rev-vdW-DF2 on r2SCAN+rVV10 geometries gives one Kr atom in Si32C16O48H32 model of organosilicate glass (SiCOH) in which one bridge in four is CH2 (one cell's bottleneck, ring composition 12 Si, 3 C, 9 O, center 1.58 Å from the nearest unperturbed host atom, shortest guest–host distance 2.45 Å (Kr–H)) (remark: not checked against measurements; the glass is a bond-switching model) an activation energy of permeability (peak of the lowest-barrier path across the glass, gas-phase reference) of 0.54 eV and a diffusion barrier (highest point on the lowest-barrier path through the glass, relative to the lowest-energy site) of 0.84 eV.
ωB97X-D3(BJ) predicts that gaseous Pt(OAc)2 (name: bis(acetato)platinum) has a Hirshfeld charge of the platinum atom of 0.35 e and a Hirshfeld charge on each acetato ligand of -0.17 e.
ωB97M-V without VV10//ωB97X-D3(BJ) predicts that gaseous Mn(allyl) (name: (allyl)manganese) has a total dipole moment of 0.52 D.
HSE06 on r2SCAN geometries gives an O atom (bonded to 4 Zn at 1.94 to 1.98 Å) in amorphous In-Zn oxide (In:Zn = 1:3) (defect-free, quenched sample 1) (remark: such values missed their lab check; a learned potential made the glass) an oxygen-17 quadrupolar coupling C_Q of 3.08 MHz.
DFT-r2SCAN gives a Zn atom (bonded to 5 O at 1.92 to 2.33 Å) in amorphous InGaZnO_x (In/Ga/Zn molar ratio 1/1/2) (quenched sample no. 4, free of defects) (remark: such values missed their lab check; a learned potential made the glass; the sign means little, as η is near 1) a nuclear quadrupole coupling constant C_Q of ⁶⁷Zn of 26.1 MHz and a quadrupole asymmetry parameter η of 0.90.
RPBE predicts that a single Mo adatom on Ru(0001) with Cr in a quarter of its top layer (remark: the same calculation in r2SCAN+rVV10 missed its lab check on metal adatoms; the added element's arrangement is assumed) has a ΔE_ads from the free atom (negative = exothermic) of -4.930 eV.
DFT-r2SCAN predicts that an O atom (bonded to 1 Ga and 2 Zn; to 1 Ga and 3 Zn without the defect; 3.32 Å from the defect) at an O vacancy holding one H (charge +1; as H on metal; the missing O was bonded to 1 In and 3 Zn; nearest metals Zn at 1.9 Å, Zn at 1.9 Å, Zn at 1.9 Å, In at 2.4 Å and Zn at 3.4 Å) in amorphous InGaZnO_x (In/Ga/Zn molar ratio 1/1/4) (remark: such values missed their lab check; a learned potential made the glass) has an oxygen-17 quadrupolar coupling C_Q of -2.97 MHz and a quadrupole asymmetry parameter η of 0.20.
LAK + Landauer transport gives the chlorine impurity at a Σ13 (431)/[-111] symmetric tilt grain boundary in face-centered cubic copper (on Cu sites, solute coverage 3.07 atoms/nm²) (remark: the same calculation in r2SCAN missed its lab check on pure metals' clean boundaries; may not be converged) a change in specific resistance relative to the clean grain boundary of 0.489 fΩ m², a Sharvin-corrected specific resistance of 0.636 fΩ m², a ⟨R⟩, average electron reflection probability of 42.3 % and a G/A (Landauer) of 0.6647 ×10¹⁵ S/m².
B2GP-PLYP-D3(BJ)//ωB97X-D3(BJ) gives the gas-phase dissociative ionization e⁻ + Si(NMe2)3(OMe) → Si(NMe2)3⁺ + OCH3 + 2 e⁻ (remark: not checked against measurements) a thermochemical threshold at 0 K of 9.98 eV.
a collision-limit estimate on ωB97M-V//PBE0-D3(BJ) gives the gas-phase reaction TiCp2(OiPr)2 → TiCp2(OiPr) + OiPr (remark: not checked against measurements) a log10 of an upper bound on the high-pressure rate constant in s⁻¹ at 200 °C of -8.1, a log10 of an upper bound on the high-pressure rate constant in s⁻¹ at 300 °C of -3.1 and a log10 of an upper bound on the high-pressure rate constant in s⁻¹ at 400 °C of 0.4.
DFT-r2SCAN gives an O atom (bonded to 3 Ga; 3.75 Å from the defect) at interstitial H (charge -1; as a hydroxyl; nearest metals Ga at 2.3 Å, Ga at 2.4 Å, In at 2.6 Å, Ga at 2.8 Å and Ga at 3.0 Å) in a-InGaO (In:Ga = 1:5) (remark: such values missed their lab check; a learned potential made the glass; metals trap two of the electrons, and in HSE06 such forms are almost never as stable as charge +1) an oxygen-17 quadrupolar coupling C_Q of 5.62 MHz and a quadrupole asymmetry parameter η of 0.59.
B2GP-PLYP-D3(BJ)//ωB97X-D3(BJ) predicts that the gas-phase dissociative electron attachment e⁻ + PMe2Ph → PMe2 + Ph⁻ (remark: not checked against measurements) has a thermochemical threshold at 0 K of 2.53 eV.